Calculated properties

Crystal, Symmetry, System, Functional, Remark, Surface energy σ [J/m²]
Hf2Ta3, C2/m, "(100) surface, 20.7 Å film", rev-vdW-DF2, -, 2.15
CdHg₂Te₃, Imm2, "(010)-oriented surface, 13.8 Å thick film", r2SCAN, doubtful: it includes the strain energy of another functional's geometry, 0.15
CoNiGeSi, Pmc2₁, "(010)-oriented surface, 5.8 Å thick film", SevenNet-0 (machine-learned potential), -, 1.68
MgCd₂S₂Se, P3m1, "(112̄0)-oriented surface, 6.3 Å thick film", PBEsol+D3, doubtful: it includes the strain energy of another functional's geometry, 0.68
In2GaAs2Sb, P3m1, "(11-20) surface, 6.5 Å film", PBE, doubtful: it includes the strain energy of another functional's geometry, 0.36
wulfenite (lead(II) molybdate), I4₁/a, "(001)-oriented surface, 9.0 Å thick film", PET-OMat-S (machine-learned potential), -, 0.22
In₅P₃As₂, R3m, "(112̄0)-oriented surface, 4.2 Å thick film", PBEsol, -, 0.51
TaNbAs₄, Cm, "(010)-oriented surface, 8.4 Å thick film", MACE-MPA-0 (machine-learned potential), -, 1.56